When interstitial H (charge -1; with two electrons trapped on metals) in amorphous In-Ga-O with In:Ga = 3:1 is calculated with r2SCAN (remark: not checked against measurements; a learned potential made the glass; with the core hole its sign may differ; most sites may ionize in a larger cell; some sites aren't minima in HSE06; some sites include a lasting rearrangement of the glass; most sites are probably less stable than at charge +1), the scatter (1σ) of the initial-state O 1s binding-energy shift (among 32 sites, each averaged over the O other than a hydroxyl's within 4 Å of the defect, relative to the same atoms without it) is 0.10 eV.

We ran r2SCAN on an O vacancy holding one H (charge -1; with two electrons trapped on metals) in amorphous In-Ga-O with In:Ga = 1:2 (remark: not checked against measurements; a learned potential made the glass; with the core hole its sign may differ; some sites may ionize in a larger cell; some sites aren't minima in HSE06; some sites include a lasting rearrangement of the glass; most sites are probably less stable than at charge +1) and found that its scatter (1σ) of the initial-state O 1s binding-energy shift (among 25 sites, each averaged over the O within 4 Å of the defect, relative to the same atoms without it) is 0.12 eV.

We ran r2SCAN on interstitial H (charge +1) in a-InGaZnO4 model prepared by cooling at 3 K/ps (remark: not checked against measurements; a learned potential made the glass; with the core hole its sign may differ; some sites include a lasting rearrangement of the glass) and found that its scatter (1σ) of the initial-state O 1s binding-energy shift (among 33 sites, each averaged over the O other than a hydroxyl's within 4 Å of the defect, relative to the same atoms without it) is 0.07 eV.

When an O vacancy holding one H (charge -1; with two electrons trapped on metals) in a-In–Ga–Zn–O with cation ratio In:Ga:Zn = 2:1:2 is calculated with r2SCAN (remark: not checked against measurements; a learned potential made the glass; with the core hole its sign may differ; most sites may ionize in a larger cell; some sites aren't minima in HSE06; some sites include a lasting rearrangement of the glass; most sites are probably less stable than at charge +1), the scatter (1σ) of the initial-state O 1s binding-energy shift (among 25 sites, each averaged over the O within 4 Å of the defect, relative to the same atoms without it) is 0.09 eV.